Simulation summary

## orthorhombic LiAgInCl3 in Imm2
HSEsol results
remark: doubtful: it includes the strain energy of another functional's geometry
ΔE_mix vs. Immm Li2InCl3 and Immm Ag2InCl3: 3.465 meV per atom

## orthorhombic Zr6Mn2FeRh3 in Cmmm
AM05 results
DOS near E_F (about ±0.4 eV): 0.688 states/eV per atom

## tetragonal YPdRhGe2 in I-4m2
LDA results
DOS near E_F (about ±0.2 eV): 0.633 states/eV per atom

## tetragonal Li2CaSiSe4 in I-4
OFR2 results
cell volume per atom: 25.4 A^3/atom